DFT results

hexagonal wurtzite-phase CdS, space group P6₃mc (No. 186), with Cl on 6.25% of the S sites (1.2×10^21 cm^-3), periodic array of neutral dopants, at the undoped r2SCAN+rVV10 lattice / DFT-r2SCAN (remark: not checked against measurements) / difference in Fermi level depth in the conduction band (with SOC minus without, undoped host, rigid bands, equal electron count) -0.002 eV
hydrogenated amorphous silicon carbide (a-SiC:H, 42 at.% H, Si40C44H60 cell), reaction Si-H + H2S → Si-SH + H2 of one molecule with one Si-H bond, at one 1.49 Å bond picked as typical, with the attacked Si bonded to 2 H and 2 C, and the leaving H to 1 Si, at the transition state / r2SCAN+rVV10 (remark: the glass is a bond-switching model) / imaginary frequency (rest of the glass fixed) 942 cm⁻¹ / Si–H distance for the scissile bond (attacked to departing atom) 1.74 Å / distance between the attacked Si and the S of the molecule 2.60 Å / S–H distance (S from the molecule, H the transferred atom) 1.67 Å / distance d between the departing hydrogen and the hydrogen being transferred 0.99 Å
bare (10-10) surface of GaN, ordered monolayer of the phosphonic acid C12H24F3O3P (R-PO(OH)2 → RPO3H* + H*, R = 12,12,12-trifluorododecyl, H* on a surface anion), 4.06 molecules per nm², 2 per cell / rev-vdW-DF2 (remark: this kind of calculation missed its lab check; such changes were mostly too negative; protons moved, so the layer isn't quite the equation's product) / coating-induced vacuum level shift without band bending 2.06 eV
wz-GaN:Ca,Nb with 33.3% Ca and 16.7% Nb as percentages of all cation sites, stress-free, one quasi-random Ga24Ca16Nb8N48 cell, uniform polarization reversal through the layered hexagonal structure / DFT-PBEsol (remark: not checked against measurements) / switching barrier Eb 96.3 meV per formula unit / E_reversed − E_initial (dopants fixed in place) -13.6 meV per formula unit / Ps along c (ΔP/2) 108.1 μC/cm2